Relaxed structures from a DFT study of the reaction B2H6(g) → BH3* + BH3(g) (dissociative adsorption) at the two atoms of one dimer (bare Si and bare Si) on otherwise H-covered Si0.25Ge0.75(001)-2×1, strained to the lattice of Si (−3.0%)

They can include metastable forms and reference structures, such as a clean host or a free molecule. Learned potentials proposed many of the starting structures, and made any amorphous part.

A slab (B2Ge83H52Si29), relaxed in r2SCAN+rVV10 with the first 64 atoms held:
166
Lattice="15.3748 0 0 0 15.3748 0 0 0 27.5" pbc="T T F"
H 1.922 0.773 6
H 5.766 0.773 6
H 9.609 0.773 6
H 13.453 0.773 6
H 1.922 3.07 6
H 5.766 3.07 6
H 9.609 3.07 6
H 13.453 3.07 6
H 1.922 4.617 6
H 9.609 4.617 6
H 13.453 4.617 6
H 5.766 4.654 6.033
H 1.922 6.914 6
H 5.766 6.877 6.033
H 9.609 6.914 6
H 13.453 6.914 6
H 1.922 8.461 6
H 5.766 8.461 6
H 9.609 8.461 6
H 13.453 8.498 6.033
H 13.453 10.72 6.033
H 1.922 10.758 6
H 5.766 10.758 6
H 9.609 10.758 6
H 1.922 12.342 6.033
H 5.766 12.342 6.033
H 9.609 12.305 6
H 13.453 12.305 6
H 1.922 14.564 6.033
H 5.766 14.564 6.033
H 9.609 14.601 6
H 13.453 14.601 6
Ge 1.922 1.922 7.026
Ge 5.766 1.922 7.026
Ge 9.609 1.922 7.026
Ge 13.453 1.922 7.026
Ge 1.922 5.766 7.026
Si 5.766 5.766 7.026
Ge 9.609 5.766 7.026
Ge 13.453 5.766 7.026
Ge 1.922 9.609 7.026
Ge 5.766 9.609 7.026
Ge 9.609 9.609 7.026
Si 13.453 9.609 7.026
Si 1.922 13.453 7.026
Si 5.766 13.453 7.026
Ge 9.609 13.453 7.026
Ge 13.453 13.453 7.026
Ge 0 1.922 8.456
Ge 3.844 1.922 8.456
Si 7.687 1.922 8.456
Ge 11.531 1.922 8.456
Ge 0 5.766 8.456
Si 3.844 5.766 8.456
Ge 7.687 5.766 8.456
Ge 11.531 5.766 8.456
Ge 0 9.609 8.456
Ge 3.844 9.609 8.456
Ge 7.687 9.609 8.456
Si 11.531 9.609 8.456
Ge 0 13.453 8.456
Ge 3.844 13.453 8.456
Si 7.687 13.453 8.456
Ge 11.531 13.453 8.456
Si 7.658 0.001 9.805
Si 11.565 11.509 9.821
Ge 3.841 0.001 9.903
Ge 11.586 0 9.91
Si 15.347 0.003 9.872
Ge 7.646 3.817 9.871
Ge 11.562 3.845 9.902
Ge 15.329 3.845 9.9
Ge 3.873 3.875 9.869
Ge 0.005 7.687 9.907
Ge 3.844 7.659 9.877
Ge 7.671 7.686 9.895
Ge 11.573 7.712 9.872
Ge 3.834 11.527 9.906
Si 15.369 11.526 9.86
Ge 7.665 11.557 9.873
Ge 1.923 3.858 11.248
Si 1.878 11.505 11.22
Ge 9.658 11.54 11.215
Ge 9.562 15.345 11.208
Si 1.878 15.36 11.202
Si 13.499 0.027 11.348
Ge 9.591 3.838 11.251
Si 1.935 7.712 11.253
Ge 9.626 7.722 11.268
Ge 13.453 11.527 11.298
Ge 5.804 15.369 11.348
Ge 5.761 3.844 11.405
Ge 13.444 3.822 11.439
Ge 5.76 7.678 11.377
Ge 13.467 7.682 11.396
Ge 5.763 11.54 11.391
Ge 1.918 1.881 12.598
Ge 9.587 1.896 12.631
Ge 1.92 5.809 12.639
Si 1.924 9.616 12.569
Si 9.657 9.645 12.604
Ge 1.924 13.441 12.57
Si 9.589 13.446 12.593
Ge 9.674 5.773 12.658
Si 13.453 1.869 12.814
Ge 13.431 9.632 12.843
Ge 13.453 13.477 12.77
Ge 5.737 1.905 12.871
Ge 5.777 5.78 12.888
Ge 13.467 5.771 12.912
Ge 5.773 9.595 12.853
Ge 5.785 13.463 12.879
Ge 0.054 1.917 14.147
Si 3.714 1.892 14.142
Ge 11.471 1.902 14.147
Ge 0.118 9.584 14.117
Ge 3.716 9.613 14.141
Ge 7.835 9.652 14.14
Ge 0.081 13.442 14.149
Si 7.83 13.436 14.131
Si 3.734 13.468 14.115
Ge 11.42 13.453 14.098
Ge 7.765 1.88 14.225
Si 0.113 5.794 14.175
Ge 3.751 5.769 14.229
Ge 7.807 5.76 14.238
Ge 11.411 9.513 14.199
Ge 11.46 5.89 14.29
Si 8.796 7.722 15.138
Ge 0.66 3.866 15.44
Si 0.643 7.678 15.42
Ge 10.848 11.521 15.427
Ge 3.172 11.579 15.427
Si 8.418 11.571 15.409
Si 8.389 15.303 15.425
Ge 3.164 15.359 15.424
Ge 3.141 3.782 15.453
Ge 8.452 3.808 15.525
Ge 10.934 3.849 15.478
Ge 3.065 7.71 15.496
Ge 0.698 11.513 15.453
Ge 0.684 15.371 15.465
Ge 10.822 15.354 15.455
Si 11.06 7.731 15.806
H 6.016 7.893 16.449
H 0.049 7.725 16.787
H 3.786 11.568 16.834
H 7.81 11.554 16.773
H 7.822 15.247 16.804
H 3.767 15.34 16.835
H 3.712 3.745 16.879
H 0.081 3.843 16.862
H 7.86 3.838 16.948
H 11.483 3.755 16.911
H 3.608 7.777 16.931
H 8.046 7.858 16.933
H 0.113 11.494 16.873
H 11.416 11.592 16.853
H 11.411 15.317 16.872
H 0.12 15.36 16.894
H 6.889 6.156 17.125
B 6.899 7.457 17.105
B 6.699 6.341 18.427
H 6.655 7.663 18.38
H 5.605 5.952 18.677
H 7.667 5.996 19.019

A slab (B2Ge83H52Si29), relaxed in r2SCAN+rVV10 with the first 64 atoms held:
166
Lattice="15.3748 0 0 0 15.3748 0 0 0 27.5" pbc="T T F"
H 1.922 0.773 6
H 5.766 0.773 6
H 9.609 0.773 6
H 13.453 0.773 6
H 1.922 3.07 6
H 5.766 3.07 6
H 9.609 3.07 6
H 13.453 3.07 6
H 1.922 4.617 6
H 9.609 4.617 6
H 13.453 4.617 6
H 5.766 4.654 6.033
H 1.922 6.914 6
H 5.766 6.877 6.033
H 9.609 6.914 6
H 13.453 6.914 6
H 1.922 8.461 6
H 5.766 8.461 6
H 9.609 8.461 6
H 13.453 8.498 6.033
H 13.453 10.72 6.033
H 1.922 10.758 6
H 5.766 10.758 6
H 9.609 10.758 6
H 1.922 12.342 6.033
H 5.766 12.342 6.033
H 9.609 12.305 6
H 13.453 12.305 6
H 1.922 14.564 6.033
H 5.766 14.564 6.033
H 9.609 14.601 6
H 13.453 14.601 6
Ge 1.922 1.922 7.026
Ge 5.766 1.922 7.026
Ge 9.609 1.922 7.026
Ge 13.453 1.922 7.026
Ge 1.922 5.766 7.026
Si 5.766 5.766 7.026
Ge 9.609 5.766 7.026
Ge 13.453 5.766 7.026
Ge 1.922 9.609 7.026
Ge 5.766 9.609 7.026
Ge 9.609 9.609 7.026
Si 13.453 9.609 7.026
Si 1.922 13.453 7.026
Si 5.766 13.453 7.026
Ge 9.609 13.453 7.026
Ge 13.453 13.453 7.026
Ge 0 1.922 8.456
Ge 3.844 1.922 8.456
Si 7.687 1.922 8.456
Ge 11.531 1.922 8.456
Ge 0 5.766 8.456
Si 3.844 5.766 8.456
Ge 7.687 5.766 8.456
Ge 11.531 5.766 8.456
Ge 0 9.609 8.456
Ge 3.844 9.609 8.456
Ge 7.687 9.609 8.456
Si 11.531 9.609 8.456
Ge 0 13.453 8.456
Ge 3.844 13.453 8.456
Si 7.687 13.453 8.456
Ge 11.531 13.453 8.456
Si 7.653 0.001 9.804
Si 11.563 11.507 9.824
Ge 3.836 0.001 9.9
Ge 11.581 0 9.911
Si 15.342 0.003 9.875
Ge 7.653 3.816 9.871
Ge 11.572 3.844 9.9
Ge 15.339 3.844 9.898
Ge 3.884 3.876 9.871
Ge 0.009 7.688 9.906
Ge 3.848 7.659 9.878
Ge 7.658 7.687 9.898
Ge 11.558 7.713 9.871
Si -0.001 11.527 9.857
Ge 3.839 11.526 9.907
Ge 7.666 11.558 9.871
Ge 9.604 3.832 11.245
Ge 1.93 3.858 11.247
Si 1.879 11.506 11.219
Ge 9.655 11.533 11.219
Ge 9.557 15.345 11.208
Si 1.874 15.361 11.202
Si 1.936 7.712 11.252
Ge 9.615 7.718 11.272
Ge 13.457 11.536 11.294
Ge 5.797 15.372 11.343
Si 13.491 0.029 11.354
Ge 13.456 3.815 11.435
Ge 5.773 3.853 11.409
Ge 5.753 7.678 11.393
Ge 13.458 7.68 11.381
Ge 5.768 11.535 11.393
Ge 1.916 1.882 12.598
Ge 9.578 1.896 12.634
Ge 1.92 5.809 12.638
Si 1.925 9.618 12.567
Si 9.584 9.638 12.616
Ge 1.921 13.441 12.57
Si 9.578 13.444 12.59
Ge 9.588 5.763 12.653
Si 13.448 1.872 12.825
Ge 13.461 9.627 12.825
Ge 13.45 13.477 12.778
Ge 5.736 1.906 12.863
Ge 5.808 5.776 12.905
Ge 13.493 5.775 12.896
Ge 5.801 9.602 12.865
Ge 5.778 13.466 12.868
Ge 0.053 1.918 14.15
Si 3.715 1.895 14.14
Ge 0.132 9.581 14.134
Ge 3.73 9.621 14.12
Si 7.816 13.441 14.123
Si 3.732 13.468 14.113
Ge 11.407 13.458 14.098
Ge 7.754 1.895 14.226
Ge 11.459 1.898 14.154
Si 0.125 5.798 14.191
Ge 3.764 5.764 14.208
Ge 11.459 5.758 14.23
Ge 7.828 9.551 14.215
Ge 11.418 9.63 14.151
Ge 0.081 13.445 14.152
Ge 7.812 5.884 14.293
Si 10.452 7.697 15.11
Ge 3.147 3.788 15.449
Ge 0.667 3.863 15.444
Si 0.705 7.678 15.428
Ge 3.18 11.575 15.423
Si 8.336 11.555 15.396
Ge 10.765 11.56 15.446
Si 8.369 15.31 15.418
Ge 3.167 15.361 15.422
Ge 10.837 3.809 15.503
Ge 8.356 3.855 15.517
Ge 3.129 7.712 15.479
Ge 0.705 11.52 15.457
Ge 0.687 15.373 15.468
Ge 10.802 15.352 15.46
Si 8.205 7.744 15.801
H 0.145 7.728 16.808
H 3.789 11.567 16.832
H 7.779 11.596 16.779
H 11.391 11.579 16.849
H 7.804 15.248 16.798
H 3.768 15.34 16.834
H 3.714 3.749 16.875
H 0.083 3.843 16.865
H 11.463 3.792 16.908
H 3.698 7.784 16.902
H 0.113 11.497 16.876
H 11.395 15.309 16.876
H 0.12 15.36 16.896
H 7.835 3.817 16.964
H 13.13 6.876 16.952
H 11.253 7.767 17.047
H 12.958 8.914 17.051
B 12.434 7.755 17.339
B 12.99 9.042 18.374
H 12.499 7.842 18.641
H 14.131 9.058 18.702
H 12.209 9.865 18.714

A slab (B2Ge83H52Si29), relaxed in r2SCAN+rVV10 with the first 64 atoms held:
166
Lattice="15.3748 0 0 0 15.3748 0 0 0 27.5" pbc="T T F"
H 1.922 0.773 6
H 5.766 0.773 6
H 9.609 0.773 6
H 13.453 0.773 6
H 1.922 3.07 6
H 5.766 3.07 6
H 9.609 3.07 6
H 13.453 3.07 6
H 1.922 4.617 6
H 9.609 4.617 6
H 13.453 4.617 6
H 5.766 4.654 6.033
H 1.922 6.914 6
H 5.766 6.877 6.033
H 9.609 6.914 6
H 13.453 6.914 6
H 1.922 8.461 6
H 5.766 8.461 6
H 9.609 8.461 6
H 13.453 8.498 6.033
H 13.453 10.72 6.033
H 1.922 10.758 6
H 5.766 10.758 6
H 9.609 10.758 6
H 1.922 12.342 6.033
H 5.766 12.342 6.033
H 9.609 12.305 6
H 13.453 12.305 6
H 1.922 14.564 6.033
H 5.766 14.564 6.033
H 9.609 14.601 6
H 13.453 14.601 6
Ge 1.922 1.922 7.026
Ge 5.766 1.922 7.026
Ge 9.609 1.922 7.026
Ge 13.453 1.922 7.026
Ge 1.922 5.766 7.026
Si 5.766 5.766 7.026
Ge 9.609 5.766 7.026
Ge 13.453 5.766 7.026
Ge 1.922 9.609 7.026
Ge 5.766 9.609 7.026
Ge 9.609 9.609 7.026
Si 13.453 9.609 7.026
Si 1.922 13.453 7.026
Si 5.766 13.453 7.026
Ge 9.609 13.453 7.026
Ge 13.453 13.453 7.026
Ge 0 1.922 8.456
Ge 3.844 1.922 8.456
Si 7.687 1.922 8.456
Ge 11.531 1.922 8.456
Ge 0 5.766 8.456
Si 3.844 5.766 8.456
Ge 7.687 5.766 8.456
Ge 11.531 5.766 8.456
Ge 0 9.609 8.456
Ge 3.844 9.609 8.456
Ge 7.687 9.609 8.456
Si 11.531 9.609 8.456
Ge 0 13.453 8.456
Ge 3.844 13.453 8.456
Si 7.687 13.453 8.456
Ge 11.531 13.453 8.456
Si 7.658 0.001 9.805
Si 11.562 11.507 9.823
Ge 3.841 0.001 9.903
Ge 11.586 0 9.909
Si 15.347 0.003 9.872
Ge 7.647 3.817 9.871
Ge 11.565 3.843 9.9
Ge 15.33 3.846 9.901
Ge 3.875 3.875 9.869
Ge 0.005 7.687 9.907
Ge 3.844 7.659 9.877
Ge 7.671 7.686 9.896
Ge 11.572 7.714 9.872
Ge 3.832 11.527 9.905
Si 15.368 11.526 9.859
Ge 7.664 11.557 9.873
Ge 9.596 3.833 11.245
Ge 1.925 3.86 11.248
Si 1.876 11.506 11.22
Ge 9.653 11.533 11.221
Ge 9.563 15.347 11.206
Si 1.878 15.361 11.201
Si 13.5 0.028 11.347
Si 1.935 7.713 11.253
Ge 9.625 7.717 11.27
Ge 13.451 11.527 11.298
Ge 5.804 15.373 11.348
Ge 5.762 3.846 11.406
Ge 13.445 3.823 11.438
Ge 5.76 7.676 11.378
Ge 13.466 7.681 11.395
Ge 5.762 11.541 11.39
Ge 1.919 1.882 12.598
Ge 9.586 1.896 12.633
Ge 1.921 5.811 12.639
Si 1.922 9.617 12.568
Si 9.654 9.636 12.616
Ge 1.923 13.442 12.57
Si 9.591 13.446 12.589
Ge 9.67 5.763 12.651
Si 13.453 1.87 12.813
Ge 13.43 9.632 12.842
Ge 13.455 13.478 12.769
Ge 5.741 1.907 12.873
Ge 5.781 5.78 12.891
Ge 13.466 5.771 12.912
Ge 5.769 9.596 12.851
Ge 5.782 13.465 12.876
Ge 0.054 1.918 14.146
Si 3.715 1.894 14.142
Ge 11.472 1.904 14.146
Ge 0.116 9.585 14.118
Ge 3.714 9.615 14.139
Ge 0.082 13.444 14.15
Si 7.829 13.446 14.121
Si 3.733 13.47 14.115
Ge 11.421 13.457 14.095
Ge 7.767 1.89 14.231
Si 0.113 5.795 14.174
Ge 3.753 5.771 14.23
Ge 7.814 5.76 14.232
Ge 11.412 9.513 14.204
Ge 7.823 9.651 14.159
Ge 11.456 5.886 14.282
Si 8.802 7.708 15.135
Ge 0.66 3.867 15.439
Si 0.643 7.679 15.419
Ge 10.853 11.525 15.427
Ge 3.172 11.581 15.426
Si 8.424 11.587 15.398
Si 8.39 15.307 15.423
Ge 3.164 15.361 15.424
Ge 3.14 3.783 15.453
Ge 8.451 3.818 15.533
Ge 10.932 3.849 15.478
Ge 3.065 7.712 15.495
Ge 0.698 11.514 15.453
Ge 0.684 15.372 15.465
Ge 10.823 15.356 15.454
Si 11.063 7.727 15.804
H 5.995 7.678 16.554
H 0.049 7.726 16.787
H 3.788 11.57 16.833
H 7.813 11.591 16.764
H 7.822 15.241 16.802
H 3.767 15.341 16.835
H 3.708 3.744 16.879
H 0.079 3.844 16.86
H 11.492 3.757 16.907
H 8.043 7.685 16.939
H 3.604 7.79 16.931
H 0.115 11.495 16.874
H 11.41 11.598 16.857
H 11.412 15.315 16.871
H 0.12 15.362 16.893
H 7.867 3.853 16.956
B 6.913 8.103 17.168
H 6.927 9.404 17.163
H 6.725 7.922 18.453
B 6.798 9.246 18.475
H 5.726 9.661 18.773
H 7.8 9.579 19.013

A slab (BGe83H49Si29), relaxed in r2SCAN+rVV10 with the first 64 atoms held:
162
Lattice="15.3748 0 0 0 15.3748 0 0 0 27.5" pbc="T T F"
H 1.922 0.773 6
H 5.766 0.773 6
H 9.609 0.773 6
H 13.453 0.773 6
H 1.922 3.07 6
H 5.766 3.07 6
H 9.609 3.07 6
H 13.453 3.07 6
H 1.922 4.617 6
H 9.609 4.617 6
H 13.453 4.617 6
H 5.766 4.654 6.033
H 1.922 6.914 6
H 5.766 6.877 6.033
H 9.609 6.914 6
H 13.453 6.914 6
H 1.922 8.461 6
H 5.766 8.461 6
H 9.609 8.461 6
H 13.453 8.498 6.033
H 13.453 10.72 6.033
H 1.922 10.758 6
H 5.766 10.758 6
H 9.609 10.758 6
H 1.922 12.342 6.033
H 5.766 12.342 6.033
H 9.609 12.305 6
H 13.453 12.305 6
H 1.922 14.564 6.033
H 5.766 14.564 6.033
H 9.609 14.601 6
H 13.453 14.601 6
Ge 1.922 1.922 7.026
Ge 5.766 1.922 7.026
Ge 9.609 1.922 7.026
Ge 13.453 1.922 7.026
Ge 1.922 5.766 7.026
Si 5.766 5.766 7.026
Ge 9.609 5.766 7.026
Ge 13.453 5.766 7.026
Ge 1.922 9.609 7.026
Ge 5.766 9.609 7.026
Ge 9.609 9.609 7.026
Si 13.453 9.609 7.026
Si 1.922 13.453 7.026
Si 5.766 13.453 7.026
Ge 9.609 13.453 7.026
Ge 13.453 13.453 7.026
Ge 0 1.922 8.456
Ge 3.844 1.922 8.456
Si 7.687 1.922 8.456
Ge 11.531 1.922 8.456
Ge 0 5.766 8.456
Si 3.844 5.766 8.456
Ge 7.687 5.766 8.456
Ge 11.531 5.766 8.456
Ge 0 9.609 8.456
Ge 3.844 9.609 8.456
Ge 7.687 9.609 8.456
Si 11.531 9.609 8.456
Ge 0 13.453 8.456
Ge 3.844 13.453 8.456
Si 7.687 13.453 8.456
Ge 11.531 13.453 8.456
Si 7.652 0 9.805
Si 11.561 11.507 9.823
Ge 3.836 0.001 9.9
Ge 11.581 0 9.912
Si 15.341 0.003 9.876
Ge 7.66 3.822 9.882
Ge 11.57 3.846 9.902
Ge 15.347 3.842 9.895
Ge 3.884 3.874 9.868
Ge 0.011 7.687 9.904
Ge 3.847 7.658 9.877
Ge 7.653 7.685 9.899
Ge 11.562 7.712 9.869
Si 0.001 11.529 9.854
Ge 3.835 11.527 9.904
Ge 7.66 11.556 9.873
Ge 1.934 3.857 11.248
Si 1.879 11.506 11.219
Ge 9.654 11.54 11.22
Ge 9.557 15.349 11.207
Si 1.874 15.36 11.202
Ge 9.615 3.848 11.269
Si 1.936 7.712 11.252
Ge 9.616 7.726 11.266
Ge 13.459 11.541 11.284
Ge 5.796 15.37 11.344
Si 13.491 0.024 11.356
Ge 5.767 3.848 11.408
Ge 13.461 3.8 11.423
Ge 5.749 7.675 11.394
Ge 13.46 7.68 11.378
Ge 5.758 11.536 11.391
Ge 1.916 1.88 12.598
Ge 9.576 1.897 12.639
Ge 1.924 5.809 12.636
Si 1.926 9.617 12.567
Si 9.579 9.64 12.613
Ge 1.92 13.441 12.57
Si 9.577 13.449 12.594
Ge 9.589 5.799 12.688
Si 13.45 1.866 12.826
Ge 13.474 9.636 12.807
Ge 13.45 13.473 12.782
Ge 5.733 1.903 12.865
Ge 5.785 5.769 12.902
Ge 13.512 5.759 12.874
Ge 5.777 9.603 12.862
Ge 5.775 13.465 12.87
Ge 0.055 1.915 14.15
Si 3.712 1.893 14.142
Ge 0.131 9.584 14.127
Ge 3.716 9.611 14.134
Ge 11.442 9.635 14.133
Si 7.814 13.435 14.124
Ge 11.406 13.442 14.104
Si 3.729 13.465 14.115
Ge 7.751 1.888 14.228
Ge 11.459 1.881 14.154
Si 0.129 5.792 14.182
Ge 3.751 5.771 14.224
Ge 7.806 9.58 14.194
Ge 0.082 13.442 14.153
Ge 11.519 5.721 14.258
Ge 7.777 5.845 14.295
Si 10.54 7.679 15.037
Ge 0.666 3.861 15.444
Si 0.666 7.676 15.427
Ge 3.178 11.574 15.428
Si 8.326 11.555 15.408
Si 8.366 15.303 15.421
Ge 3.166 15.358 15.423
Ge 3.146 3.786 15.453
Ge 8.349 3.838 15.534
Ge 10.829 3.781 15.514
Ge 3.096 7.711 15.502
Ge 0.705 11.517 15.458
Ge 10.754 11.544 15.455
Ge 10.8 15.337 15.465
Ge 0.686 15.37 15.468
Si 8.258 7.742 15.678
H 0.054 7.722 16.786
H 11.391 11.543 16.849
H 3.788 11.565 16.834
H 7.761 11.599 16.784
H 7.801 15.244 16.8
H 3.767 15.339 16.834
H 3.711 3.747 16.879
H 0.075 3.844 16.86
H 11.461 3.767 16.913
H 3.663 7.781 16.922
H 0.109 11.492 16.873
H 11.393 15.306 16.88
H 0.117 15.36 16.894
H 7.829 3.801 16.976
H 6.357 7.923 17.303
B 7.546 7.856 17.554
H 8.008 8.873 18.021
H 7.88 6.831 18.103

A slab (BGe83H49Si29), relaxed in r2SCAN+rVV10 with the first 64 atoms held:
162
Lattice="15.3748 0 0 0 15.3748 0 0 0 27.5" pbc="T T F"
H 1.922 0.773 6
H 5.766 0.773 6
H 9.609 0.773 6
H 13.453 0.773 6
H 1.922 3.07 6
H 5.766 3.07 6
H 9.609 3.07 6
H 13.453 3.07 6
H 1.922 4.617 6
H 9.609 4.617 6
H 13.453 4.617 6
H 5.766 4.654 6.033
H 1.922 6.914 6
H 5.766 6.877 6.033
H 9.609 6.914 6
H 13.453 6.914 6
H 1.922 8.461 6
H 5.766 8.461 6
H 9.609 8.461 6
H 13.453 8.498 6.033
H 13.453 10.72 6.033
H 1.922 10.758 6
H 5.766 10.758 6
H 9.609 10.758 6
H 1.922 12.342 6.033
H 5.766 12.342 6.033
H 9.609 12.305 6
H 13.453 12.305 6
H 1.922 14.564 6.033
H 5.766 14.564 6.033
H 9.609 14.601 6
H 13.453 14.601 6
Ge 1.922 1.922 7.026
Ge 5.766 1.922 7.026
Ge 9.609 1.922 7.026
Ge 13.453 1.922 7.026
Ge 1.922 5.766 7.026
Si 5.766 5.766 7.026
Ge 9.609 5.766 7.026
Ge 13.453 5.766 7.026
Ge 1.922 9.609 7.026
Ge 5.766 9.609 7.026
Ge 9.609 9.609 7.026
Si 13.453 9.609 7.026
Si 1.922 13.453 7.026
Si 5.766 13.453 7.026
Ge 9.609 13.453 7.026
Ge 13.453 13.453 7.026
Ge 0 1.922 8.456
Ge 3.844 1.922 8.456
Si 7.687 1.922 8.456
Ge 11.531 1.922 8.456
Ge 0 5.766 8.456
Si 3.844 5.766 8.456
Ge 7.687 5.766 8.456
Ge 11.531 5.766 8.456
Ge 0 9.609 8.456
Ge 3.844 9.609 8.456
Ge 7.687 9.609 8.456
Si 11.531 9.609 8.456
Ge 0 13.453 8.456
Ge 3.844 13.453 8.456
Si 7.687 13.453 8.456
Ge 11.531 13.453 8.456
Si 7.652 0 9.805
Si 11.561 11.507 9.823
Ge 3.836 0.001 9.9
Ge 11.581 0 9.912
Si 15.341 0.003 9.876
Ge 7.66 3.822 9.882
Ge 11.57 3.846 9.903
Ge 15.346 3.842 9.895
Ge 3.884 3.874 9.868
Ge 0.011 7.687 9.904
Ge 3.847 7.658 9.877
Ge 7.653 7.685 9.899
Ge 11.562 7.712 9.869
Si 0.001 11.528 9.854
Ge 3.834 11.527 9.904
Ge 7.66 11.556 9.873
Ge 1.934 3.857 11.248
Si 1.879 11.506 11.219
Ge 9.654 11.541 11.219
Ge 9.557 15.349 11.207
Si 1.874 15.36 11.201
Ge 9.615 3.849 11.27
Si 1.936 7.712 11.252
Ge 9.616 7.727 11.266
Ge 13.459 11.541 11.284
Ge 5.796 15.369 11.344
Si 13.491 0.024 11.356
Ge 5.767 3.847 11.408
Ge 13.461 3.8 11.424
Ge 5.749 7.675 11.394
Ge 13.46 7.68 11.378
Ge 5.758 11.536 11.391
Ge 1.916 1.88 12.598
Ge 9.576 1.897 12.639
Ge 1.924 5.809 12.636
Si 1.926 9.617 12.567
Si 9.579 9.641 12.612
Ge 1.92 13.441 12.569
Si 9.577 13.449 12.594
Ge 9.588 5.8 12.69
Si 13.45 1.866 12.827
Ge 13.474 9.636 12.808
Ge 13.45 13.473 12.782
Ge 5.732 1.902 12.865
Ge 5.784 5.768 12.901
Ge 13.513 5.759 12.874
Ge 5.777 9.604 12.861
Ge 5.775 13.465 12.87
Ge 0.055 1.915 14.15
Si 3.712 1.893 14.142
Ge 0.132 9.583 14.128
Ge 3.717 9.612 14.135
Ge 11.441 9.634 14.132
Si 7.814 13.434 14.124
Ge 11.406 13.441 14.104
Si 3.729 13.465 14.114
Ge 7.751 1.887 14.228
Ge 11.459 1.88 14.154
Si 0.129 5.792 14.182
Ge 3.751 5.77 14.222
Ge 7.807 9.58 14.192
Ge 0.082 13.442 14.153
Ge 11.521 5.72 14.259
Ge 7.775 5.845 14.297
Si 10.54 7.677 15.036
Ge 0.666 3.861 15.444
Si 0.668 7.676 15.428
Ge 3.178 11.574 15.428
Si 8.326 11.553 15.408
Si 8.366 15.302 15.421
Ge 3.166 15.358 15.423
Ge 3.145 3.786 15.453
Ge 8.349 3.837 15.534
Ge 10.828 3.78 15.514
Ge 3.099 7.711 15.502
Ge 0.705 11.517 15.458
Ge 10.754 11.542 15.455
Ge 10.8 15.336 15.465
Ge 0.686 15.37 15.468
Si 8.26 7.744 15.679
H 0.056 7.722 16.787
H 3.788 11.569 16.834
H 7.759 11.599 16.783
H 7.8 15.243 16.8
H 3.767 15.338 16.834
H 3.711 3.746 16.878
H 0.076 3.844 16.86
H 11.459 3.768 16.913
H 3.668 7.781 16.921
H 0.109 11.493 16.873
H 11.39 11.54 16.85
H 11.393 15.305 16.88
H 0.117 15.36 16.894
H 7.83 3.8 16.976
H 6.407 8.044 17.369
B 7.6 7.912 17.571
H 8.132 8.911 18.002
H 7.905 6.884 18.128
